Simulation summary

HSE06 on r2SCAN+rVV10 geometries gives Pca2₁ HfO2 with 3.12% Sr on cation sites, compensated by vacancies on 1.56% of O sites ((111) film, -1% biaxial strain, Hf31SrO63 SQS cell, homogeneous polarization switching with polar and spacer layers interchanged) (remark: not checked against measurements) a switching barrier of 66.2 meV per formula unit.

LDA gives polar orthorhombic (Pca21) ZrO2 with 12.5% Ce on the cation sites, the dopants filling adjacent cation planes in turn, normal to the b axis (polar–spacer layer exchange pathway, uniform ferroelectric switching in a Zr28Ce4O64 supercell at zero stress) (remark: not checked against measurements) a switching barrier of 14.0 meV per formula unit, an energy of the reversed state relative to the start, with the dopants left in place of 0.0 meV per formula unit and a spontaneous polarization (half the charge switched along c) of 47.1 μC/cm².

HSE06 on r2SCAN+rVV10 geometries gives polar orthorhombic (Pca21) HfO2 with Ce on 12.5% of the cation sites (zero stress, one Hf28Ce4O64 SQS supercell, best unconstrained minimum-energy path found for switching 32 f.u.) (remark: not checked against measurements; its saddle is one of uniform reversal) a switching barrier of 54.2 meV per formula unit.

PBEsol gives polar orthorhombic (Pca21) Hf0.5Zr0.5O2 with Mn on 6.25% of the cation sites and compensating vacancies on 3.12% of the O sites (stress-free, one quasi-random Hf15Zr15Mn2O62 cell, uniform polarization reversal through the tetragonal structure) (remark: not checked against measurements) a switching barrier of 41.6 meV per formula unit, an energy of the reversed state relative to the start, with the dopants left in place of 21.1 meV per formula unit and a spontaneous polarization (half the charge switched along c) of 46.5 μC/cm².

HSE06 on r2SCAN+rVV10 geometries predicts that Ga-doped wurtzite Al0.75Sc0.25N with Ga on 25% of cation sites (fully relaxed, one Al24Sc12Ga12N48 SQS, uniform switching through the layered hexagonal (P6_3/mmc) structure) (remark: not checked against measurements) has a switching barrier of 187.5 meV per formula unit.

HSE06 on r2SCAN+rVV10 geometries predicts that Pca2₁ ZrO2 with 6.25% Al on cation sites, compensated by vacancies on 1.56% of O sites (uniform cation-plane-crossing switching path through Pbcm (oxygen crosses), (001) film, ε_biax = +2%, one quasirandom Zr30Al2O63 cell) (remark: not checked against measurements; the polar phase is strongly distorted) has a switching barrier of 192.5 meV per formula unit.

HSE06 on r2SCAN+rVV10 geometries predicts that polar orthorhombic (Pca21) HfO2 with Ti on 6.25% of the cation sites ((111) film at 0% biaxial strain, one quasi-random Hf30Ti2O64 cell, uniform polarization reversal with oxygen crossing the cation planes, through Pbcm) (remark: not checked against measurements) has a switching barrier of 181.6 meV per formula unit.

PBEsol gives wurtzite AlN with Si on 6.25% of the cation sites and compensating vacancies on 2.08% of the cation sites (stress-free, one quasi-random Al44Si3N48 cell, lowest unconstrained path found for polarization reversal in 48 formula units) (remark: not checked against measurements) a switching barrier of 67.7 meV per formula unit.

PBEsol gives polar orthorhombic (Pca21) ZrO2 with Y on 6.25% of the cation sites, Sc on 6.25% of the cation sites and compensating vacancies on 3.12% of the O sites (stress-free, one quasi-random Zr28Y2Sc2O62 cell, uniform polarization reversal with the polar and spacer layers swapping roles) (remark: not checked against measurements; a more distorted form of the stress-free polar phase is lower) a switching barrier of 20.9 meV per formula unit, an energy of the reversed state relative to the start, with the dopants left in place of 17.9 meV per formula unit and a spontaneous polarization (half the charge switched along c) of 42.3 μC/cm².

PBEsol gives Pca2₁ Hf0.5Zr0.5O2 with 6.25% Gd on cation sites, compensated by vacancies on 1.56% of O sites ((001) film, +1% biaxial strain, Hf15Zr15Gd2O63 SQS cell, homogeneous polarization switching with polar and spacer layers interchanged) (remark: not checked against measurements) a switching barrier of 30.8 meV per formula unit, an energy of the reversed state relative to the start, with the dopants left in place of 15.2 meV per formula unit and a spontaneous polarization (half the charge switched along c) of 45.4 μC/cm².

r2SCAN+rVV10 predicts that polar orthorhombic (Pca21) Hf0.5Zr0.5O2 with Sc on 6.25% of the cation sites and Ta on 6.25% of the cation sites (stress-free, one quasi-random Hf14Zr14Sc2Ta2O64 cell, lowest unconstrained path found for polarization reversal in 32 formula units) (remark: not checked against measurements) has a switching barrier of 54.3 meV per formula unit.

LDA gives (Zn, Si)-codoped w-AlN with Zn on 8.33% and Si on 8.33% of cation sites ((0001) film biaxially strained by -3%, one Al40Zn4Si4N48 SQS, P reversal in 48 f.u., lowest path found, path unconstrained) (remark: not checked against measurements) a switching barrier of 100.4 meV per formula unit.

HSE06 on r2SCAN+rVV10 geometries gives Lu-doped wurtzite GaN with Lu on 41.7% of cation sites (fully relaxed, one Ga28Lu20N48 SQS, uniform switching through the layered hexagonal (P6_3/mmc) structure) (remark: not checked against measurements) a switching barrier of 185.2 meV per formula unit.

r2SCAN+rVV10 gives Pca2₁ Hf0.5Zr0.5O2 with 6.25% Sm on cation sites, compensated by vacancies on 1.56% of O sites (zero stress, one Hf15Zr15Sm2O63 SQS supercell, coherent switching path through the t-phase) (remark: not checked against measurements; the tetragonal structure is distorted) a switching barrier of 53.1 meV per formula unit, an energy of the reversed state relative to the start, with the dopants left in place of 27.2 meV per formula unit and a spontaneous polarization (half the charge switched along c) of 48.4 μC/cm².

PBEsol gives Pca2₁ Hf0.5Zr0.5O2 with 6.25% Lu on cation sites, compensated by vacancies on 1.56% of O sites (zero stress, one Hf15Zr15Lu2O63 SQS supercell, best unconstrained minimum-energy path found for switching 32 f.u.) (remark: not checked against measurements) a switching barrier of 39.3 meV per formula unit.

LDA gives Pca2₁ Hf0.5Zr0.5O2 with 6.25% Ga on cation sites, compensated by vacancies on 1.56% of O sites (uniform cation-plane-crossing switching path through Pbcm (oxygen crosses), (001) film, ε_biax = +2%, one quasirandom Hf15Zr15Ga2O63 cell) (remark: not checked against measurements) a switching barrier of 146.3 meV per formula unit, an energy of the reversed state relative to the start, with the dopants left in place of 5.6 meV per formula unit and a spontaneous polarization (half the charge switched along c) of 71.7 μC/cm².

r2SCAN+rVV10 predicts that the polar o-phase of HfO2 (Pca2₁) ((011) film, biaxial strain ε = 0%, uniform switching, spacer layer becoming polar and polar layer becoming spacer) (remark: not checked against measurements) has a switching barrier of 87.6 meV per formula unit, a spontaneous polarization (half the charge switched along c) of 53.9 μC/cm² and a spontaneous polarization (normal to the film) of 38.0 μC/cm².

r²SCAN predicts that Pca2₁ HfO2 with 9.38% Ba on cation sites, compensated by vacancies on 4.69% of O sites (zero stress, one Hf29Ba3O61 SQS supercell, coherent switching path through the t-phase) (remark: not checked against measurements; a more distorted form of the stress-free polar phase is lower; the tetragonal structure is no minimum here, so the path may pass by others) has a switching barrier of 64.6 meV per formula unit, an energy of the reversed state relative to the start, with the dopants left in place of 52.9 meV per formula unit and a spontaneous polarization (half the charge switched along c) of 38.1 μC/cm².

HSE06 on r2SCAN+rVV10 geometries predicts that polar orthorhombic (Pca21) HfO2 with Ca on 3.12% of the cation sites and compensating vacancies on 1.56% of the O sites ((111) film at +2% biaxial strain, one quasi-random Hf31CaO63 cell, uniform polarization reversal through the tetragonal structure) (remark: not checked against measurements; the tetragonal structure is no minimum here, so the path may pass by others) has a switching barrier of 49.3 meV per formula unit.

r2SCAN+rVV10 gives polar orthorhombic (Pca21) ZrO2 with Si on 6.25% of the cation sites ((111) film biaxially strained by -1%, one Zr30Si2O64 SQS, P reversal in 32 f.u., lowest path found, path unconstrained) (remark: not checked against measurements; the path passes a structure below both polar states) a switching barrier of 2.8 meV per formula unit.

r2SCAN+rVV10 predicts that w-Al0.67Sc0.33N:(Ca,O) with Ca substituting 8.33% of cations and O substituting 8.33% of anions (fully relaxed, one Al28Sc16Ca4N44O4 SQS, uniform switching through the layered hexagonal (P6_3/mmc) structure) (remark: not checked against measurements) has a switching barrier of 97.9 meV per formula unit, an energy of the reversed state relative to the start, with the dopants left in place of 14.4 meV per formula unit and a spontaneous polarization (half the charge switched along c) of 99.0 μC/cm².

r2SCAN+rVV10 gives polar orthorhombic (Pca21) Hf0.5Zr0.5O2 with Ca on 3.12% of the cation sites and compensating vacancies on 1.56% of the O sites ((001) film at -3% biaxial strain, one quasi-random Zr16Hf15CaO63 cell, uniform polarization reversal with the polar and spacer layers swapping roles) (remark: not checked against measurements) a switching barrier of 62.9 meV per formula unit, an energy of the reversed state relative to the start, with the dopants left in place of 26.5 meV per formula unit and a spontaneous polarization (half the charge switched along c) of 58.2 μC/cm².

r2SCAN+rVV10 gives Pca2₁ ZrO2 with 3.12% Ni on cation sites, compensated by vacancies on 1.56% of O sites (no applied stress, one quasirandom Zr31NiO63 supercell, single-domain homogeneous reversal, Pbcm-mediated, O crossing from one side of the cation planes to the other) (remark: not checked against measurements) a switching barrier of 129.8 meV per formula unit, an energy of the reversed state relative to the start, with the dopants left in place of 0.0 meV per formula unit and a spontaneous polarization (half the charge switched along c) of 66.3 μC/cm².

LDA gives polar orthorhombic (Pca21) ZrO2 with Ce on 6.25% of the cation sites ((001) film, -2% biaxial strain, Zr30Ce2O64 SQS cell, homogeneous polarization switching with polar and spacer layers interchanged) (remark: not checked against measurements) a switching barrier of 23.9 meV per formula unit, an energy of the reversed state relative to the start, with the dopants left in place of 0.0 meV per formula unit and a spontaneous polarization (half the charge switched along c) of 57.9 μC/cm².

HSE06 on r2SCAN+rVV10 geometries gives polar orthorhombic (Pca21) Hf0.5Zr0.5O2 ((001) film at +2% biaxial strain, one quasi-random Hf16Zr16O64 cell, uniform polarization reversal with oxygen crossing the cation planes, through Pbcm) (remark: not checked against measurements) a switching barrier of 193.9 meV per formula unit.

PBEsol gives wurtzite-type AlN with B substituting 16.7% of the cations in c-axis-oriented columns (stress-free Al40B8N48 supercell, coherent polarization reversal via the layered hexagonal structure) (remark: not checked against measurements) a switching barrier of 357.8 meV per formula unit and an energy of the reversed state relative to the start, with the dopants left in place of 0.0 meV per formula unit.

LDA predicts that wurtzite GaN with Er on 25% of the cation sites (stress-free, one quasi-random Ga36Er12N48 cell, lowest unconstrained path found for polarization reversal in 48 formula units) (remark: not checked against measurements) has a switching barrier of 94.7 meV per formula unit.

r²SCAN gives Pca2_1 ZrO2:(Al,Y) with 3.12% Al and 3.12% Y on the cation sublattice and 1.56% charge-compensating V_O on the O sublattice (at zero stress, one Zr30AlYO63 SQS realization, spatially uniform switching, roles of polar and spacer layers exchanged) (remark: not checked against measurements) a switching barrier of 24.6 meV per formula unit, an energy of the reversed state relative to the start, with the dopants left in place of 20.3 meV per formula unit and a spontaneous polarization (half the charge switched along c) of 41.9 μC/cm².

PBEsol gives polar orthorhombic (Pca21) ZrO2 with Y on 12.5% of the cation sites and compensating vacancies on 3.12% of the O sites, with the dopants filling adjacent cation planes in turn, normal to the polar phase's a axis (stress-free, Zr28Y4O62 cell, uniform polarization reversal through the tetragonal structure) (remark: not checked against measurements; the polar phase is strongly distorted; includes an atom's hop to another site) a switching barrier of 12.0 meV per formula unit and an energy of the reversed state relative to the start, with the dopants left in place of 0.0 meV per formula unit.

r²SCAN gives B-doped wurtzite Al0.67Sc0.33N with B on 16.7% of cation sites ((0001) film biaxially strained by +2%, one Al24Sc16B8N48 SQS, P reversal in 48 f.u., lowest path found, path unconstrained) (remark: not checked against measurements) a switching barrier of 62.1 meV per formula unit.

HSE06 on r2SCAN+rVV10 geometries gives polar orthorhombic (Pca21) HfO2 with Si on 6.25% of the cation sites ((001) film, 0% biaxial strain, Hf30Si2O64 SQS cell, homogeneous polarization switching with polar and spacer layers interchanged) (remark: not checked against measurements; may be too low, as this method's own top may lie elsewhere) a switching barrier of 14.6 meV per formula unit.

PBEsol predicts that (Zn, Mo)-codoped w-AlN with Zn on 12.5% and Mo on 4.17% of cation sites (fully relaxed, one Al40Zn6Mo2N48 SQS, uniform switching through the layered hexagonal (P6_3/mmc) structure) (remark: not checked against measurements; a structure has almost no gap, so the k-mesh may be too coarse) has a switching barrier of 157.7 meV per formula unit and an energy of the reversed state relative to the start, with the dopants left in place of 4.5 meV per formula unit.